F14MgSiXe4 (#79) by r2SCAN → clamped-ion permittivity ε∞ computed with the r2SCAN functional 2.37
InPSe2Zn2 (#156) by r2SCAN → clamped-ion permittivity ε∞ computed with the r2SCAN functional 7.42
BiLaO4 (#15) by r2SCAN → clamped-ion permittivity ε∞ computed with the r2SCAN functional 5.43
AgH3Rb (#139) by r2SCAN → clamped-ion permittivity ε∞ computed with the r2SCAN functional 7.40
GaKO2 (#33) by r2SCAN → clamped-ion permittivity ε∞ computed with the r2SCAN functional 2.93
O24P5Rh6V (#38) by r2SCAN → clamped-ion permittivity ε∞ computed with the r2SCAN functional 5.27
MgBe3Te4 (Pmn21) by r2SCAN → clamped-ion permittivity ε∞ computed with the r2SCAN functional 6.38
AlF6Sc (#149) by r2SCAN → clamped-ion permittivity ε∞ computed with the r2SCAN functional 2.21
IrSeSi (#14) by r2SCAN → clamped-ion permittivity ε∞ computed with the r2SCAN functional 14.73
PbSeO3 (P21/m) by r2SCAN → clamped-ion permittivity ε∞ computed with the r2SCAN functional 4.43
BaLa4O13Si3 (#11) by r2SCAN → clamped-ion permittivity ε∞ computed with the r2SCAN functional 3.51
FeGa3 (#136) by r2SCAN → clamped-ion permittivity ε∞ computed with the r2SCAN functional 22.19